Computed values

When SrTiNiAs2 in F222 is calculated with BEEF-vdW (remark: doubtful: it includes the strain energy of another functional's geometry), the ΔE_f is -0.80 eV per atom.